DFT results

When an O vacancy near the interface of monoclinic HfO$_{2}$(001) on amorphous SiO$_{2}$ (site bonded to 3 Hf atoms, 5.9 Å on the monoclinic HfO$_{2}$ side of interface 2) is calculated with r2SCAN (remark: one site in one model; the same calculation in HSE06 missed its lab check), the height of the +2/+1 charge-state transition level above the valence band maximum of monoclinic HfO$_{2}$ is 3.01 eV, the height of the +1/0 charge-state transition level above the valence band maximum of monoclinic HfO$_{2}$ is 3.46 eV and the height of the 0/-1 charge-state transition level above the valence band maximum of monoclinic HfO$_{2}$ is 4.55 eV.